Computed values

* KRhSe2 (P-3m1): PET-OMat-S (machine-learned potential) formation energy from the elements -0.7 eV per atom
* BaCaZnSn (F-43m): PET-OMat-S (machine-learned potential) formation energy from the elements -0.5 eV per atom
* MgCd2HgTe4 (P-42m): DFT (LDA) formation energy from the elements -0.4 eV per atom
* Co5Al3 (Im-3m): WC (remark: doubtful: it includes the strain energy of another functional's geometry) formation energy from the elements -0.4 eV per atom
* Li2GeSe3 (Imm2): DFT-PBEsol formation energy from the elements -0.7 eV per atom
* LiYAuGa (F-43m): DFT-PBEsol formation energy from the elements -0.6 eV per atom
* orthorhombic Cu2GeSe3 (Imm2): r²SCAN+SOC (remark: doubtful: it includes the strain energy of another functional's geometry) formation energy from the elements -0.3 eV per atom [lab value: formation enthalpy = -173.9 kJ/mol, or -0.3004 eV/atom (298 K, EMF)]
* LiCuGa2S4 (I-4): r²SCAN+rVV10 formation energy from the elements -1.0 eV per atom